Computed values

We ran BEEF-vdW on cadmium orthogermanate (space group I4/mmm) and found that its mean electron effective mass is 0.13 electron masses. In experiments on Cd2GeO4 (amorphous), the electron mass is 0.33 m_e.